At the HSE06 (partly with r2SCAN force constants) + T-matrix and Boltzmann transport level, the Sr$_{\mathrm{Ga}}$ defect in wurtzite gallium nitride (P6$_3$mc) (q = -1, defect density 1×10²⁰ cm⁻³, without phonon-carrier scattering, orientational average) (remark: the same calculation in r2SCAN missed its lab check on dopants that give free carriers; from a small supercell, whose images affect the defect strongly) shows a phonon thermal conductivity at 300 K with the defect's mass mismatch but unchanged force constants of 217 W/(m K).